First-principles data

1. ZnInGaO4 (space group R3m), Ag interstitial: DD-RSH-CAM (remark: further charges may be stable) transition level above valence band (+3/+2) 0.96 eV, transition level below conduction band (+3/+2) 3.51 eV, transition level above valence band (+2/+1) 1.44 eV, transition level below conduction band (+2/+1) 3.03 eV, transition level above valence band (+1/0) 4.44 eV, transition level below conduction band (+1/0) 0.03 eV
2. zinc-blende ZnS, Cl–vacancy defect pair (Cl(S)–V(S)): hybrid DFT (HSE06) (remark: the host may rearrange around Cl_S–v_S(0)) transition level above valence band (+1/0) 2.57 eV, transition level below conduction band (+1/0) 0.81 eV
3. Y3CuSiS7 (space group P6_3), substitutional Cr on the Cu site: r2SCAN with HSE06 band edges (remark: further charges may be stable) transition level above valence band (+2/+1) 1.50 eV, transition level below conduction band (+2/+1) 1.25 eV, transition level above valence band (+1/0) 1.76 eV, transition level below conduction band (+1/0) 0.99 eV
4. SmOF (space group R-3m), Sm self-interstitial: r2SCAN with HSE06 band edges (remark: 4f levels left out) transition level above valence band (+3/+2) 3.73 eV, transition level below conduction band (+3/+2) 2.51 eV, transition level above valence band (+2/+1) 4.04 eV, transition level below conduction band (+2/+1) 2.20 eV, transition level above valence band (+1/0) 5.03 eV, transition level below conduction band (+1/0) 1.21 eV
5. TbSF (space group P4/nmm), substitutional N on the S site: r2SCAN with HSE06 band edges (remark: 4f levels left out) transition level above valence band (+2/+1) 0.68 eV, transition level below conduction band (+2/+1) 1.49 eV, transition level above valence band (+1/-1) 0.82 eV, transition level below conduction band (+1/-1) 1.36 eV
6. Sr2Al2O5 (space group Ima2), substitutional Ti on the Al site, site 4a at 0 0 0.5: hybrid DFT (HSE06) (remark: further charges may be stable) transition level above valence band (+1/0) 2.96 eV, transition level below conduction band (+1/0) 1.61 eV
7. hexagonal BN, Mg–N defect pair (Mg(B)–N(B)): DFT (r2SCAN) (remark: Mg_B–N_B(-2) has rearranged away from the named sites; some electrons of Mg_B–N_B(-2) may be the host's own; the host may rearrange around Mg_B–N_B(-2)) transition level above valence band (-1/-2) 4.30 eV
8. Ba3V2O8 (space group R-3m), substitutional Mo on the vanadium site: hybrid DFT (HSE06) transition level above valence band (+1/0) 4.36 eV, transition level below conduction band (+1/0) 1.02 eV
9. tetragonal PdS, substitutional As on the S site: DD-RSH-CAM transition level above valence band (+1/0) 0.42 eV, transition level below conduction band (+1/0) 0.35 eV, transition level above valence band (0/-1) 0.58 eV, transition level below conduction band (0/-1) 0.18 eV
10. zinc-blende SiGe (space group F-43m), vacancy of Ge next to interstitial F, an ordered alloy: DFT (r2SCAN) (remark: v_Ge–F_i can rearrange into a lower defect) transition level above valence band (-1/-2) 0.66 eV
11. Ca2Al2Hf2O9 (space group Pbcn), Hf on the Ca site: hybrid DFT (HSE06) transition level above valence band (-1/-2) 6.65 eV, transition level below conduction band (-1/-2) 0.20 eV
12. Ruddlesden-Popper Sr2TiO4 (space group I4/mmm), H interstitial: hybrid DFT (HSE06) transition level above valence band (+1/0) 3.52 eV, transition level below conduction band (+1/0) 0.00 eV
13. clinoenstatite (MgSiO3), O vacancy, site 4e at 0.39 0.22 0.51: hybrid DFT (HSE06) (remark: further charges may be stable) transition level above valence band (+2/0) 3.24 eV, transition level below conduction band (+2/0) 3.50 eV, transition level above valence band (0/-1) 6.60 eV, transition level below conduction band (0/-1) 0.13 eV
14. defect chalcopyrite CdAl2Te4 (space group I-4), Te vacancy: r2SCAN+rVV10 with HSE06 band edges transition level above valence band (+2/0) 0.74 eV, transition level below conduction band (+2/0) 1.83 eV, transition level above valence band (0/-1) 1.50 eV, transition level below conduction band (0/-1) 1.07 eV, transition level above valence band (-1/-2) 1.89 eV, transition level below conduction band (-1/-2) 0.69 eV
15. Ba2B4Se13 (space group P2_1/c), substitutional I on the Se site, site 4e at 0.46 0.23 0.94: DD-RSH-CAM transition level above valence band (+1/0) 1.10 eV, transition level below conduction band (+1/0) 1.61 eV, transition level above valence band (0/-1) 1.30 eV, transition level below conduction band (0/-1) 1.41 eV
16. distorted antiperovskite Ca3AsN, H interstitial: DD-RSH-CAM transition level above valence band (+1/-1) 1.58 eV, transition level below conduction band (+1/-1) 0.34 eV
17. anti-Ruddlesden-Popper Ca4Sb2O (space group I4/mmm), Ca vacancy, site 4c at 0 0.5 0: r2SCAN+rVV10 with HSE06 band edges transition level above valence band (0/-1) 0.01 eV, transition level below conduction band (0/-1) 1.53 eV, transition level above valence band (-1/-2) 0.05 eV, transition level below conduction band (-1/-2) 1.49 eV
18. delafossite CuGaO2 (space group R-3m), Si on Ga's site: hybrid DFT (HSE06) (remark: further charges may be stable) transition level above valence band (+1/0) 2.38 eV, transition level below conduction band (+1/0) 0.07 eV
19. CdPdF6 (space group R-3), interstitial F: hybrid DFT (HSE06) transition level above valence band (0/-1) 2.43 eV, transition level below conduction band (0/-1) 1.65 eV
20. chalcopyrite CdGeP2 (space group I-42d), P vacancy: r2SCAN with HSE06 band edges transition level above valence band (+1/0) 0.49 eV, transition level below conduction band (+1/0) 1.18 eV, transition level above valence band (0/-1) 0.71 eV, transition level below conduction band (0/-1) 0.96 eV
21. CaZr2TeO8 (space group Cmmm), substitutional Li on the Ca site: hybrid DFT (HSE06) transition level above valence band (+1/-1) 0.83 eV, transition level below conduction band (+1/-1) 3.11 eV
22. Cu2CdGeTe3S (space group Cm), Cd vacancy: hybrid DFT (HSE06) transition level above valence band (0/-1) 0.03 eV, transition level below conduction band (0/-1) 0.73 eV, transition level above valence band (-1/-2) 0.11 eV, transition level below conduction band (-1/-2) 0.65 eV
23. Ga(IO3)3 (space group P6_3), substitutional Mg on the Ga site: hybrid DFT (HSE06) transition level above valence band (+1/-1) 0.87 eV, transition level below conduction band (+1/-1) 4.04 eV
24. alpha-quartz SiO2, B–H defect pair (B(Si)–H(i)): PBE0 transition level above valence band (+1/0) 0.50 eV